Computed values

[HSE06 hybrid DFT] Y2OsPt3Si4 in P-4m2, +1.2% biaxial strain in the (001) plane: computed band gap = 0.0 eV
[SCAN0] orthorhombic Mg2STe in Pmc2_1: computed band gap = 4.0 eV